Relaxed structures from a DFT study of Pd at the coincidence interface of Cu(111) with Al-terminated α-Al2O3(0001)

They can include metastable forms and reference structures, such as a clean host or a free molecule. Learned potentials proposed many of the starting structures, and made any amorphous part.

A slab (Al32Cu95O48Pd), relaxed in r2SCAN with the first 29 atoms held:
176
Lattice="8.8491 2.1896 0 -6.3208 6.5688 0 0 0 36.88" pbc="T T F"
O 0.33 1.472 13.375
O -2.054 2.278 13.415
O 4.767 2.576 13.393
O 2.378 3.343 13.393
O -0.175 3.919 13.4
O -2.837 4.761 13.4
O 4.237 5.027 13.393
O -5.208 5.547 13.375
O 1.584 5.838 13.415
O -0.777 6.645 13.4
O -3.318 7.209 13.415
O 1.09 8.306 13.375
Al 1.89 1.812 13.943
Al 6.336 2.918 13.943
Al -1.263 5.108 13.944
Al 3.155 6.215 13.943
Cu -2.489 2.88 16.008
Cu 0.013 2.957 16.011
Cu -3.764 5.079 16.011
Cu 1.28 5.161 16.008
Cu -2.579 7.284 16.008
Cu -0.038 7.289 16.011
Cu 1.235 0.764 16.216
Cu 2.517 2.939 16.158
Cu 5.047 2.898 16.158
Cu 7.571 2.875 16.216
Cu 3.818 5.109 16.158
Cu 2.575 7.307 16.216
Cu -1.263 5.108 16.338
Al -3.159 3.283 6.499
Al 1.265 4.379 6.5
Al -6.319 6.568 6.5
Al -1.895 7.663 6.499
O -1.109 1.205 6.765
O 3.316 2.299 6.766
O 0.777 2.815 6.766
O -1.56 3.643 6.766
O 5.201 3.91 6.765
O -4.268 4.488 6.765
O 2.864 4.737 6.765
O 0.155 5.584 6.766
O -2.383 6.099 6.766
O -4.72 6.927 6.765
O 2.041 7.194 6.764
O -0.297 8.021 6.765
Al 1.898 1.824 7.717
Al 6.322 2.919 7.717
Al -1.263 5.109 7.719
Al 3.162 6.203 7.716
Al -0.631 2.554 7.954
Al 3.794 3.649 7.953
Al -3.791 5.838 7.953
Al 0.633 6.933 7.953
O 2.886 0.793 8.973
O 0.511 1.485 8.971
O 7.309 1.888 8.971
O 4.935 2.58 8.974
O 2.298 3.195 8.974
O -0.276 4.077 8.975
O 6.721 4.29 8.973
O -2.649 4.77 8.975
O 4.149 5.171 8.974
O 1.775 5.863 8.973
O -0.863 6.478 8.975
O 3.561 7.573 8.97
Al -3.159 3.284 9.878
Al 1.266 4.378 9.878
Al -6.319 6.568 9.872
Al -1.894 7.663 9.878
Al 1.899 1.825 10.303
Al 6.32 2.919 10.302
Al -1.263 5.108 10.305
Al 3.163 6.202 10.302
O -0.982 1.035 11.193
O 3.445 2.126 11.203
O 0.86 3.013 11.195
O -1.775 3.619 11.204
O 5.287 4.108 11.203
O -4.139 4.317 11.195
O 2.65 4.712 11.203
O 0.284 5.409 11.204
O -2.297 6.297 11.204
O -4.931 6.902 11.193
O 2.124 7.388 11.193
O -0.51 7.995 11.195
Al -0.633 2.554 12.204
Al 3.794 3.649 12.213
Al -3.79 5.84 12.204
Al 0.635 6.931 12.204
Al -6.319 6.568 12.437
Al 4.432 1.099 12.451
Al 1.267 4.37 12.451
Al 5.683 5.476 12.451
Cu -1.25 2.213 18.144
Cu -3.775 6.537 18.143
Cu 1.232 6.562 18.142
Cu 1.248 2.202 18.185
Cu 3.777 2.178 18.157
Cu 6.315 2.163 18.184
Cu -2.558 4.337 18.186
Cu 0.046 4.368 18.187
Cu 2.53 4.391 18.157
Cu 5.069 4.363 18.158
Cu -1.282 6.607 18.188
Cu 3.815 6.57 18.185
Cu 2.528 8.754 18.235
Cu 2.523 1.437 20.211
Cu -0.003 1.458 20.246
Cu 5.046 1.459 20.242
Cu -1.262 3.646 20.231
Cu 1.274 3.638 20.242
Cu 3.789 3.637 20.215
Cu 6.327 3.641 20.212
Cu -5.051 5.822 20.245
Cu -2.529 5.819 20.231
Cu -0.013 5.828 20.232
Cu 2.516 5.835 20.211
Cu 5.046 5.816 20.241
Cu 1.252 8.012 20.244
Cu 1.262 0.715 22.295
Cu -2.533 2.911 22.291
Cu -0.005 2.915 22.304
Cu 2.527 2.897 22.285
Cu 5.05 2.915 22.284
Cu 7.574 2.912 22.293
Cu -3.795 5.088 22.305
Cu -1.273 5.095 22.326
Cu 1.247 5.096 22.293
Cu 3.773 5.093 22.282
Cu -2.533 7.277 22.293
Cu -0.017 7.281 22.303
Cu 2.516 7.28 22.294
Cu 3.792 2.166 24.344
Cu 6.3 2.177 24.345
Cu 2.504 4.355 24.34
Cu 5.04 4.376 24.339
Cu 2.516 8.743 24.336
Cu -1.274 2.187 24.359
Cu 1.259 2.178 24.352
Cu -2.538 4.361 24.402
Cu -0.017 4.367 24.403
Cu -3.794 6.544 24.358
Cu -1.276 6.548 24.405
Cu 1.24 6.546 24.362
Cu 3.779 6.545 24.35
Cu -0.002 1.448 26.389
Cu 2.527 1.431 26.395
Cu 5.047 1.429 26.449
Cu 1.235 3.633 26.445
Cu 3.773 3.628 26.371
Cu 6.293 3.641 26.383
Cu -5.067 5.809 26.386
Cu 2.505 5.798 26.393
Cu 5.044 5.816 26.441
Cu 1.234 8.009 26.378
Cu -1.277 3.612 26.497
Cu -2.549 5.814 26.48
Cu -0.003 5.824 26.503
Cu 1.271 0.676 28.417
Cu 2.509 2.893 28.402
Cu 5.009 2.883 28.426
Cu 7.563 2.921 28.356
Cu 3.792 5.096 28.435
Cu 2.493 7.28 28.366
Cu -3.82 5.071 28.534
Cu -1.281 5.087 28.518
Cu -2.553 7.273 28.538
Cu -2.551 2.881 28.569
Cu -0.011 2.885 28.582
Cu 1.259 5.083 28.593
Cu -0.006 7.303 28.588
Cu 3.687 3.643 30.345
Cu 1.552 2.021 30.367
Pd 8.717 2.176 30.438
Cu 6.31 3.212 30.353
Cu 2.784 6.077 30.364

A slab (Al32Cu95O48Pd), relaxed in r2SCAN with the first 29 atoms held:
176
Lattice="8.8491 2.1896 0 -6.3208 6.5688 0 0 0 36.88" pbc="T T F"
O 0.33 1.472 13.375
O -2.054 2.278 13.415
O 4.767 2.576 13.393
O 2.378 3.343 13.393
O -0.175 3.919 13.4
O -2.837 4.761 13.4
O 4.237 5.027 13.393
O -5.208 5.547 13.375
O 1.584 5.838 13.415
O -0.777 6.645 13.4
O -3.318 7.209 13.415
O 1.09 8.306 13.375
Al 1.89 1.812 13.943
Al 6.336 2.918 13.943
Al -1.263 5.108 13.944
Al 3.155 6.215 13.943
Cu -2.489 2.88 16.008
Cu 0.013 2.957 16.011
Cu -3.764 5.079 16.011
Cu 1.28 5.161 16.008
Cu -2.579 7.284 16.008
Cu -0.038 7.289 16.011
Cu 1.235 0.764 16.216
Cu 2.517 2.939 16.158
Cu 5.047 2.898 16.158
Cu 7.571 2.875 16.216
Cu 3.818 5.109 16.158
Cu 2.575 7.307 16.216
Cu -1.263 5.108 16.338
Al -3.159 3.283 6.5
Al 1.266 4.379 6.5
Al -6.319 6.568 6.5
Al -1.895 7.663 6.5
O -1.109 1.205 6.766
O 3.316 2.299 6.767
O 0.777 2.815 6.767
O -1.56 3.643 6.768
O 5.201 3.91 6.767
O -4.268 4.488 6.767
O 2.864 4.737 6.767
O 0.155 5.583 6.768
O -2.383 6.099 6.768
O -4.72 6.927 6.766
O 2.041 7.194 6.766
O -0.297 8.021 6.767
Al 1.898 1.824 7.718
Al 6.322 2.919 7.718
Al -1.263 5.108 7.72
Al 3.162 6.203 7.718
Al -0.631 2.554 7.954
Al 3.794 3.649 7.955
Al -3.791 5.838 7.954
Al 0.633 6.933 7.954
O 2.886 0.793 8.974
O 0.512 1.485 8.972
O 7.309 1.888 8.972
O 4.935 2.58 8.975
O 2.298 3.195 8.975
O -0.276 4.077 8.976
O 6.721 4.29 8.974
O -2.649 4.77 8.976
O 4.149 5.171 8.975
O 1.775 5.863 8.974
O -0.863 6.478 8.976
O 3.562 7.573 8.972
Al -3.159 3.284 9.879
Al 1.265 4.378 9.879
Al -6.319 6.568 9.873
Al -1.894 7.663 9.879
Al 1.899 1.825 10.303
Al 6.321 2.919 10.303
Al -1.263 5.108 10.306
Al 3.163 6.201 10.303
O -0.982 1.035 11.194
O 3.445 2.126 11.204
O 0.86 3.013 11.196
O -1.775 3.619 11.205
O 5.287 4.108 11.203
O -4.139 4.317 11.196
O 2.65 4.712 11.203
O 0.284 5.409 11.205
O -2.297 6.297 11.204
O -4.931 6.902 11.194
O 2.124 7.388 11.194
O -0.51 7.995 11.196
Al -0.633 2.554 12.204
Al 3.794 3.649 12.213
Al -3.79 5.84 12.204
Al 0.635 6.931 12.204
Al -6.319 6.568 12.437
Al 4.432 1.099 12.451
Al 1.267 4.37 12.451
Al 5.683 5.476 12.451
Cu -1.249 2.211 18.143
Cu -3.774 6.538 18.141
Cu 1.236 6.562 18.143
Cu 1.248 2.202 18.186
Cu 3.777 2.178 18.158
Cu 6.316 2.162 18.185
Cu -2.557 4.337 18.184
Cu 0.048 4.367 18.184
Cu 2.533 4.392 18.159
Cu 5.071 4.362 18.16
Cu -1.279 6.608 18.187
Cu 3.817 6.571 18.186
Cu 2.529 8.754 18.234
Cu 2.522 1.438 20.214
Cu -0.003 1.456 20.246
Cu 5.047 1.458 20.243
Cu -1.261 3.642 20.224
Cu 1.275 3.639 20.241
Cu 3.791 3.637 20.221
Cu 6.33 3.637 20.216
Cu -5.049 5.824 20.246
Cu -2.529 5.821 20.224
Cu -0.007 5.828 20.226
Cu 2.522 5.835 20.215
Cu 5.05 5.815 20.242
Cu 1.257 8.012 20.244
Cu 1.26 0.716 22.303
Cu -2.529 2.904 22.291
Cu -0.004 2.91 22.297
Cu 2.526 2.9 22.29
Cu 5.054 2.911 22.292
Cu 7.58 2.906 22.305
Cu -3.792 5.09 22.298
Cu -1.27 5.094 22.302
Cu 1.258 5.099 22.291
Cu 3.781 5.094 22.292
Cu -2.538 7.28 22.292
Cu -0.011 7.282 22.294
Cu 2.523 7.283 22.3
Cu 3.785 2.172 24.348
Cu -1.268 2.176 24.366
Cu 1.253 2.173 24.361
Cu 6.312 2.17 24.356
Cu -2.536 4.357 24.37
Cu -0.007 4.365 24.362
Cu 2.517 4.358 24.354
Cu 5.046 4.366 24.352
Cu -3.804 6.544 24.365
Cu -1.277 6.549 24.364
Cu 1.25 6.557 24.36
Cu 3.786 6.552 24.358
Cu 2.521 8.739 24.369
Cu -0.011 1.432 26.437
Cu 2.52 1.434 26.408
Cu 5.048 1.43 26.414
Cu -1.263 3.627 26.434
Cu 1.244 3.619 26.423
Cu 3.78 3.623 26.414
Cu 6.312 3.626 26.403
Cu -5.072 5.809 26.437
Cu -2.544 5.807 26.43
Cu -0.012 5.819 26.423
Cu 2.514 5.813 26.399
Cu 5.045 5.818 26.426
Cu 1.253 8.007 26.437
Cu 5.06 2.879 28.426
Cu 1.234 0.692 28.49
Cu -2.522 2.931 28.462
Cu -0.034 2.871 28.54
Cu 2.465 2.916 28.457
Cu 7.593 2.883 28.507
Cu -3.808 5.097 28.512
Cu -1.276 5.08 28.495
Cu 1.216 5.067 28.454
Cu 3.809 5.11 28.458
Cu -2.536 7.234 28.462
Cu 0.027 7.24 28.506
Cu 2.52 7.278 28.495
Cu 2.488 5.691 30.341
Cu 2.547 1.483 30.362
Cu 3.774 3.635 30.414
Cu 6.249 3.68 30.365
Pd 5.069 1.448 30.555

A slab (Al32Cu94O48Pd), relaxed in r2SCAN with the first 29 atoms held:
175
Lattice="8.8491 2.1896 0 -6.3208 6.5688 0 0 0 36.88" pbc="T T F"
O 0.33 1.472 13.375
O -2.054 2.278 13.415
O 4.767 2.576 13.393
O 2.378 3.343 13.393
O -0.175 3.919 13.4
O -2.837 4.761 13.4
O 4.237 5.027 13.393
O -5.208 5.547 13.375
O 1.584 5.838 13.415
O -0.777 6.645 13.4
O -3.318 7.209 13.415
O 1.09 8.306 13.375
Al 1.89 1.812 13.943
Al 6.336 2.918 13.943
Al -1.263 5.108 13.944
Al 3.155 6.215 13.943
Cu -2.489 2.88 16.008
Cu 0.013 2.957 16.011
Cu -3.764 5.079 16.011
Cu 1.28 5.161 16.008
Cu -2.579 7.284 16.008
Cu -0.038 7.289 16.011
Cu 1.235 0.764 16.216
Cu 2.517 2.939 16.158
Cu 5.047 2.898 16.158
Cu 7.571 2.875 16.216
Cu 3.818 5.109 16.158
Cu 2.575 7.307 16.216
Cu -1.263 5.108 16.338
Al -3.159 3.283 6.5
Al 1.266 4.379 6.5
Al -6.319 6.568 6.5
Al -1.895 7.663 6.5
O -1.109 1.205 6.765
O 3.316 2.299 6.766
O 0.777 2.816 6.766
O -1.56 3.643 6.767
O 5.201 3.909 6.766
O -4.268 4.489 6.766
O 2.865 4.737 6.766
O 0.155 5.583 6.767
O -2.383 6.099 6.767
O -4.72 6.927 6.765
O 2.041 7.194 6.765
O -0.297 8.021 6.766
Al 1.898 1.824 7.717
Al 6.322 2.919 7.717
Al -1.263 5.108 7.719
Al 3.162 6.203 7.717
Al -0.631 2.554 7.954
Al 3.794 3.649 7.954
Al -3.791 5.838 7.954
Al 0.633 6.933 7.954
O 2.886 0.793 8.973
O 0.511 1.485 8.971
O 7.309 1.888 8.971
O 4.935 2.58 8.974
O 2.298 3.195 8.974
O -0.277 4.077 8.975
O 6.721 4.29 8.973
O -2.649 4.77 8.975
O 4.149 5.171 8.974
O 1.775 5.863 8.973
O -0.862 6.478 8.975
O 3.562 7.573 8.971
Al -3.159 3.284 9.878
Al 1.265 4.378 9.878
Al -6.319 6.568 9.872
Al -1.894 7.663 9.878
Al 1.899 1.825 10.302
Al 6.321 2.919 10.303
Al -1.263 5.108 10.305
Al 3.162 6.201 10.303
O -0.982 1.035 11.194
O 3.445 2.126 11.203
O 0.86 3.013 11.195
O -1.775 3.619 11.204
O 5.287 4.108 11.203
O -4.139 4.317 11.195
O 2.65 4.712 11.203
O 0.284 5.409 11.204
O -2.297 6.297 11.204
O -4.931 6.902 11.193
O 2.124 7.388 11.193
O -0.51 7.995 11.195
Al -0.633 2.554 12.204
Al 3.794 3.649 12.213
Al -3.79 5.84 12.204
Al 0.635 6.931 12.204
Al -6.319 6.568 12.437
Al 4.432 1.099 12.451
Al 1.267 4.37 12.451
Al 5.683 5.476 12.451
Cu -1.25 2.212 18.143
Cu -3.774 6.539 18.142
Cu 1.236 6.562 18.143
Cu 1.248 2.202 18.185
Cu 3.777 2.179 18.159
Cu 6.316 2.163 18.185
Cu -2.558 4.338 18.184
Cu 0.048 4.368 18.185
Cu 2.533 4.392 18.159
Cu 5.07 4.363 18.16
Cu -1.28 6.609 18.186
Cu 3.816 6.571 18.186
Cu 2.529 8.754 18.234
Cu 2.522 1.44 20.213
Cu -0.003 1.457 20.246
Cu 5.047 1.459 20.243
Cu -1.262 3.643 20.224
Cu 1.275 3.639 20.242
Cu 3.791 3.638 20.223
Cu 6.329 3.639 20.215
Cu -5.05 5.825 20.244
Cu -2.528 5.822 20.224
Cu -0.008 5.829 20.225
Cu 2.521 5.836 20.214
Cu 5.05 5.816 20.242
Cu 1.256 8.012 20.244
Cu 1.26 0.717 22.3
Cu -2.53 2.906 22.291
Cu -0.005 2.913 22.296
Cu 2.527 2.901 22.292
Cu 5.054 2.913 22.293
Cu 7.579 2.908 22.301
Cu -3.792 5.093 22.297
Cu -1.27 5.096 22.304
Cu 1.257 5.101 22.292
Cu 3.781 5.096 22.291
Cu -2.538 7.282 22.291
Cu -0.011 7.283 22.295
Cu 2.522 7.284 22.3
Cu -1.268 2.177 24.364
Cu 1.252 2.177 24.356
Cu 3.788 2.173 24.352
Cu 6.311 2.171 24.356
Cu -2.537 4.361 24.369
Cu -0.008 4.366 24.368
Cu 2.515 4.361 24.352
Cu 5.046 4.369 24.353
Cu -3.803 6.548 24.364
Cu -1.277 6.554 24.368
Cu 1.25 6.558 24.364
Cu 3.786 6.554 24.356
Cu 2.519 8.743 24.363
Cu -0.008 1.436 26.431
Cu 2.519 1.441 26.402
Cu 5.052 1.436 26.43
Cu -1.269 3.624 26.43
Cu 1.248 3.621 26.43
Cu 3.781 3.627 26.409
Cu 6.306 3.627 26.402
Cu -5.071 5.815 26.43
Cu -2.546 5.812 26.428
Cu -0.013 5.824 26.428
Cu 2.519 5.814 26.402
Cu 5.043 5.823 26.431
Cu 1.253 8.009 26.43
Cu 1.239 0.698 28.482
Cu -2.527 2.929 28.465
Cu -0.03 2.88 28.523
Cu 2.486 2.911 28.458
Cu 5.049 2.861 28.458
Cu 7.59 2.885 28.481
Cu -3.807 5.109 28.52
Cu -1.276 5.085 28.469
Cu 1.215 5.079 28.459
Cu 3.808 5.107 28.457
Cu -2.517 7.246 28.46
Cu 0.013 7.266 28.522
Cu 2.518 7.292 28.482
Cu 2.575 1.438 30.335
Cu 6.288 3.668 30.336
Cu 2.48 5.766 30.334
Pd 3.784 3.63 30.542

A slab (Al32Cu94O48Pd), relaxed in r2SCAN with the first 29 atoms held:
175
Lattice="8.8491 2.1896 0 -6.3208 6.5688 0 0 0 36.88" pbc="T T F"
O 0.33 1.472 13.375
O -2.054 2.278 13.415
O 4.767 2.576 13.393
O 2.378 3.343 13.393
O -0.175 3.919 13.4
O -2.837 4.761 13.4
O 4.237 5.027 13.393
O -5.208 5.547 13.375
O 1.584 5.838 13.415
O -0.777 6.645 13.4
O -3.318 7.209 13.415
O 1.09 8.306 13.375
Al 1.89 1.812 13.943
Al 6.336 2.918 13.943
Al -1.263 5.108 13.944
Al 3.155 6.215 13.943
Cu -2.489 2.88 16.008
Cu 0.013 2.957 16.011
Cu -3.764 5.079 16.011
Cu 1.28 5.161 16.008
Cu -2.579 7.284 16.008
Cu -0.038 7.289 16.011
Cu 1.235 0.764 16.216
Cu 2.517 2.939 16.158
Cu 5.047 2.898 16.158
Cu 7.571 2.875 16.216
Cu 3.818 5.109 16.158
Cu 2.575 7.307 16.216
Cu -1.263 5.108 16.338
Al -3.159 3.283 6.5
Al 1.266 4.379 6.5
Al -6.319 6.568 6.5
Al -1.895 7.663 6.5
O -1.109 1.205 6.765
O 3.316 2.299 6.766
O 0.777 2.816 6.766
O -1.56 3.643 6.767
O 5.201 3.909 6.766
O -4.268 4.489 6.766
O 2.865 4.737 6.766
O 0.155 5.583 6.767
O -2.383 6.099 6.767
O -4.72 6.927 6.765
O 2.041 7.194 6.765
O -0.297 8.021 6.766
Al 1.898 1.824 7.717
Al 6.322 2.919 7.717
Al -1.263 5.108 7.719
Al 3.162 6.203 7.717
Al -0.631 2.554 7.954
Al 3.794 3.649 7.954
Al -3.791 5.838 7.954
Al 0.633 6.933 7.954
O 2.886 0.793 8.973
O 0.511 1.485 8.971
O 7.309 1.888 8.971
O 4.935 2.58 8.974
O 2.298 3.195 8.974
O -0.277 4.077 8.975
O 6.721 4.29 8.973
O -2.649 4.77 8.975
O 4.149 5.171 8.974
O 1.775 5.863 8.973
O -0.863 6.478 8.975
O 3.562 7.573 8.971
Al -3.159 3.284 9.878
Al 1.265 4.378 9.878
Al -6.319 6.568 9.872
Al -1.894 7.663 9.878
Al 1.899 1.825 10.302
Al 6.321 2.919 10.302
Al -1.263 5.108 10.305
Al 3.162 6.201 10.303
O -0.982 1.035 11.194
O 3.445 2.126 11.203
O 0.86 3.013 11.195
O -1.775 3.619 11.204
O 5.287 4.108 11.203
O -4.139 4.317 11.195
O 2.65 4.712 11.203
O 0.284 5.409 11.204
O -2.297 6.297 11.204
O -4.931 6.902 11.193
O 2.124 7.388 11.193
O -0.51 7.995 11.195
Al -0.633 2.554 12.204
Al 3.794 3.649 12.213
Al -3.79 5.84 12.204
Al 0.634 6.931 12.204
Al -6.319 6.568 12.437
Al 4.432 1.099 12.451
Al 1.267 4.37 12.451
Al 5.683 5.476 12.451
Cu -1.25 2.212 18.143
Cu -3.775 6.538 18.142
Cu 1.235 6.562 18.143
Cu 1.247 2.202 18.185
Cu 3.777 2.179 18.158
Cu 6.316 2.162 18.185
Cu -2.558 4.338 18.185
Cu 0.048 4.368 18.186
Cu 2.533 4.391 18.159
Cu 5.07 4.362 18.159
Cu -1.28 6.608 18.187
Cu 3.816 6.571 18.186
Cu 2.529 8.754 18.235
Cu 2.521 1.438 20.212
Cu -0.004 1.456 20.248
Cu 5.046 1.459 20.243
Cu -1.262 3.643 20.225
Cu 1.276 3.639 20.242
Cu 3.79 3.637 20.222
Cu 6.329 3.638 20.214
Cu -5.051 5.825 20.247
Cu -2.529 5.821 20.225
Cu -0.009 5.828 20.227
Cu 2.52 5.836 20.213
Cu 5.049 5.815 20.241
Cu 1.256 8.011 20.246
Cu 1.261 0.717 22.304
Cu -2.53 2.906 22.29
Cu -0.004 2.914 22.296
Cu 2.526 2.899 22.29
Cu 5.054 2.913 22.291
Cu 7.577 2.909 22.304
Cu -3.794 5.091 22.297
Cu -1.271 5.096 22.306
Cu 1.256 5.101 22.291
Cu 3.779 5.096 22.29
Cu -2.538 7.281 22.29
Cu -0.013 7.284 22.296
Cu 2.521 7.283 22.303
Cu 3.789 2.171 24.348
Cu 2.513 4.359 24.348
Cu 5.045 4.371 24.349
Cu -1.268 2.18 24.365
Cu 1.252 2.178 24.358
Cu 6.307 2.169 24.359
Cu -2.536 4.36 24.37
Cu -0.009 4.366 24.37
Cu -3.801 6.544 24.365
Cu -1.279 6.551 24.37
Cu 1.246 6.555 24.366
Cu 3.787 6.552 24.358
Cu 2.518 8.742 24.363
Cu -0.006 1.438 26.429
Cu 2.517 1.439 26.395
Cu 5.045 1.425 26.432
Cu -1.271 3.616 26.44
Cu 1.242 3.631 26.431
Cu 3.781 3.626 26.399
Cu 6.307 3.626 26.395
Cu -5.072 5.811 26.429
Cu -2.552 5.817 26.439
Cu -0.006 5.826 26.438
Cu 2.519 5.814 26.395
Cu 5.054 5.821 26.432
Cu 1.249 8.01 26.43
Cu 2.483 2.915 28.434
Cu 5.045 2.854 28.434
Cu 3.816 5.105 28.434
Cu 1.237 0.691 28.484
Cu -2.543 2.869 28.497
Cu -0.001 2.851 28.538
Cu 7.596 2.889 28.484
Cu -3.847 5.098 28.534
Cu 1.276 5.095 28.492
Cu -2.562 7.289 28.495
Cu 0.024 7.305 28.537
Cu 2.512 7.295 28.485
Pd -1.276 5.085 28.58
Cu 2.497 1.553 30.353
Cu 6.219 3.546 30.353
Cu 3.783 3.624 30.37
Cu 2.621 5.767 30.353
